DFT results

At the r²SCAN ΔSCF on r²SCAN+rVV10 geometries level, a surface O atom (bonded to H and Si, and to Al of the adsorbate; donating an H bond to O; 0.5 Å below the adsorbate-free surface's top heavy atom) beside the adsorbed product of the step O-H* + AlCl3 → O-AlCl2* + HCl on non-crystalline SiO2 carrying 4.1 OH per nm² of surface (θ = 0.69 nm⁻²) (remark: its lab check passed, but had no case like this; one small patch, and a learned potential made the glass; the surface is metastable, as it has a lower form; the product may have lower forms) shows an E_B(O 1s) (adsorbate-free surface E_vac = 0, calibrated to one experimental line) of 539.61 eV, an O 1s binding energy shift relative to the substrate peak of 1.40 eV, an O 1s initial-state shift vs. the substrate line of 1.13 eV and an O 1s final-state shift vs. the substrate line of 0.27 eV. At the HSE06 ΔSCF on r²SCAN+rVV10 geometries level, an O atom (bonded to 2 H, and to Hf of the surface; donating an H bond to O) of intact adsorbed H2O on non-crystalline HfO2 carrying 6.7 OH per nm² of surface (θ = 0.84 nm⁻²) (remark: its lab check passed, but had no case like this; one small patch, and a learned potential made the glass) shows an E_B(O 1s) (adsorbate-free surface E_vac = 0, calibrated to one experimental line) of 537.89 eV and an O 1s binding energy shift relative to the substrate peak of 3.54 eV.